Crystal & Space group & Functional & Result \\
\hline
GaLiSSe & I2₁2₁2₁, No. 24 & WC & hole mass (harmonic mean over directions) 0.508 m_e; energy of mixing from LiGaS2 and LiGaSe2 in the I-42d structure 3.230 meV/atom \\
Br₄Cs₂InNa & P2/m, No. 10 & rSCAN & hole mass (harmonic mean over directions) 1.119 m_e \\